DFT results

ZrHf2S2Se4 in P3m1 | optB86b-vdW | volume per atom: 24.0 Å³ per atom